{"compound": "Zr₃N₄(001) surface", "space_group": "Pnma, no. 62", "system": "N termination above N, Zr and Zr", "method": "r2SCAN meta-GGA", "γ_surf [J/m^2]": 2.13}
{"compound": "K₄Ni₃O₆", "space_group": "P1, no. 1", "method": "r²SCAN+U", "V/N [A^3/atom]": 16.2}